DFT results

1. CaZnSi2N4 (I-4): r²SCAN formation enthalpy -1.2 eV per atom
2. potassium strontium zirconium oxide (KSrZr2O6) (P4/mmm): OFR2 formation enthalpy -3.0 eV per atom
3. RbNCO (R3m): HSE formation enthalpy -1.0 eV per atom
4. Ba2NiZn (R3m): r²SCAN formation enthalpy -0.1 eV per atom